Simulation summary

PBEsol predicts that orthorhombic strontium molybdate(IV) in Imma (under uniaxial strain of -0.75% in the [001] direction) has an energy relative to the unstrained cell of 0.412 meV/atom and a uniaxial stress, positive in tension of -1.459 GPa.
PBEsol gives Mn2Ga2Si in P-3m1 (-3% biaxial strain in the (0001) plane) an energy relative to the unstrained cell of 29.06 meV/atom and a mean in-plane stress, positive in tension of -11.69 GPa.
PET-MAD-S 1.6 (machine-learned potential) predicts that L1₂-ordered Pt$_{3}$Ag (+2.25% [111] uniaxial strain, lateral dimensions fixed) has an energy relative to the unstrained cell of 6.577 meV/atom and a uniaxial stress, positive in tension of 5.737 GPa.
PET-MAD-S 1.6 (machine-learned potential) predicts that LaCuO3 in R-3c (-1% uniaxial strain along [11-20]) has an energy relative to the unstrained cell of 0.571 meV/atom and a uniaxial stress, positive in tension of -1.563 GPa.
PET-OMAD-S (machine-learned potential) gives Mo10B4AsP in I422 (+1% uniaxial strain along [100]) an energy relative to the unstrained cell of 0.962 meV/atom and a uniaxial stress, positive in tension of 2.432 GPa.
CHGNet 0.3.0 (machine-learned potential) predicts that tetragonal Gd$_{2}$BiO$_{2}$ in I4/mmm ((001) in-plane biaxial strain of +2%) has an energy relative to the unstrained cell of 6.639 meV/atom and a mean in-plane stress, positive in tension of 2.389 GPa.
PET-OMAD-S (machine-learned potential) predicts that rhombohedral Pb$_{3}$Si$_{13}$ in R3m (under uniaxial strain of +3% in the [0001] direction) has an energy relative to the unstrained cell of 6.860 meV/atom and a uniaxial stress, positive in tension of 3.275 GPa.
r2SCAN+SOC predicts that Na2ThSb2 in P-3m1 (+2.25% shear strain between [1-100] and [11-20]) has an energy relative to the unstrained cell of 1.225 meV/atom and a shear stress of 0.550 GPa.